DFT results

BaPtCdGa2 [I-4m2], -2.25% uniaxial strain along [110] | LDA (VWN) | density of states within about 0.2 eV of the Fermi level 0.652 states/eV per atom
SrNa2SiTe4 [I222] | DFT (r2SCAN) | density 4.093 g/cm³ | mean distance to the nearest neighbour 2.765 Å | lattice constant a 8.134 Å | lattice constant b 8.137 Å | lattice constant c 8.240 Å | mean distance from the Na site to its 5 nearest neighbours 3.264 Å
Ni2PtCoSi4 [No. 6] | GFN1-xTB (tight binding) (remark: doubtful: it relaxed to a cell whose proportions differ from the given one's by over 8%) | bulk modulus 119 GPa
Sc3Hf2ZrRu3Ir3 [Imm2], -1.5% biaxial strain in the (010) plane | BEEF-vdW | computed band gap 0.00 eV